Crystal & Space group & Functional & Plasma frequency ω$_p$ [eV] & RMS Fermi velocity [×10⁵ m/s] & Resistivity–mean free path product (ρλ) [×10⁻¹⁶ Ω m²] & Plasma frequency along the direction where it is lowest [eV] & Highest plasma frequency ω$_p$ in any direction [eV] & Resistivity scaling figure of merit ρλ for the best axis [×10⁻¹⁶ Ω m²] \\
\hline
C3 Mo4 Zn3 Zr2 & C2/c, #15 & r2SCAN & 2.29 & 2.41 & 24.0 & 2.05 & 2.49 & 20.8 \\
Ag5 Al4 Zn2 & C2/m, #12 & r2SCAN & 5.95 & 9.26 & 13.8 & 5.33 & 6.34 & 12.6 \\
Ni4 Si4 Ti3 & Immm, #71 & r2SCAN & 1.29 & 2.69 & 90.4 & 0.93 & 1.55 & 65.3 \\
Cu2 Mn1 Ni9 & P4/mmm, #123 & r2SCAN & 5.25 & 4.08 & 9.10 & 5.19 & 5.27 & 8.92 \\